Calculated properties

CuAsO2 in Immm, at 4 GPa
functional: MS2
remark: doubtful: it includes the strain energy of another functional's geometry
enthalpy relative to the P3m1 structure: -108.8 meV/atom

ScBN2 in I4_1/amd, tetragonal, P = 5 GPa
functional: PET-OMAD-S (machine-learned potential)
enthalpy relative to the P3m1 structure: -81.85 meV/atom